Calculated properties

Bi₂MgSr₂ (Cmc2₁) by DFT (PBEsol) => hole effective mass (harmonic mean over directions) 0.140 m₀, GH 17.04 GPa, VRH Young's modulus 42.72 GPa, Poisson's ratio (Hill) 0.253, longitudinal acoustic velocity (polycrystalline average) 2.951 km s⁻¹
AgYSrSSe₂ (Cmcm) by DFT (r2SCAN) => hole effective mass (harmonic mean over directions) 0.469 m₀, GH 28.31 GPa, VRH Young's modulus 72.22 GPa, Poisson's ratio (Hill) 0.276, longitudinal acoustic velocity (polycrystalline average) 4.142 km s⁻¹, speed of sound (shear waves, polycrystal) 2.304 km s⁻¹
ZrHf₂S₄Se₂ (C2), ultrathin sheet, N = 2 layers by DFT (r2SCAN) => hole effective mass (harmonic mean over directions) 0.255 m₀
LiSb₃O₄Cl₂ (Amm2) by r2SCAN+rVV10 => hole effective mass (harmonic mean over directions) 0.837 m₀